harmonic transition-state theory on r2SCAN+rVV10//rev-vdW-DF2 run on the reaction Ti(NH3)Cl2* → Ti(NH3)Cl* + Cl* on N/Ti-terminated TiN(100) (remark: the same calculation in rev-vdW-DF2 missed its lab check on barriers) finished: log10 k_fwd (s⁻¹) at 200 °C = 1.7, log10 k_fwd (s⁻¹) at 300 °C = 3.7, log10 k_fwd (s⁻¹) at 400 °C = 5.0
harmonic transition-state theory on r2SCAN+rVV10//rev-vdW-DF2 run on hydrogen transfer from CH3NH* to the Sc/Si-terminated ScSi(010) surface (c < a < b axis convention) to give CH2NH* and H* (remark: the same calculation in rev-vdW-DF2 missed its lab check on barriers) finished: log10 k_fwd (s⁻¹) at 200 °C = -0.4, log10 k_fwd (s⁻¹) at 300 °C = 1.9, log10 k_fwd (s⁻¹) at 400 °C = 3.5, log10 kb (s⁻¹ per site, unit coverages) at 300 °C = 6.0
ωB97X-D3(BJ) run on gaseous ZnCl2(py)⁻, doublet, anion of: dichloro(pyridine)zinc finished: zero point energy (ZPE) = 2.448 eV
rev-vdW-DF2//r2SCAN+rVV10 run on 4H-SiC(0001), with one OH on each top Si atom, after replacing 1.0 OH per nm² by F, removal of one surface atom as SiF(g), 0.98 nm² cell (remark: not checked against measurements; an upper bound; on the hexagonally stacked one of this polytype's two terraces; the starting surface has a lower form) finished: E_removal (easiest site found, any ligands from the surface) = 9.37 eV